Calculated properties

Calculations on Ag8B3C in Pm-3m with PBEsol yield a density of states within about 0.4 eV of the Fermi level of 0.440 states/eV per atom.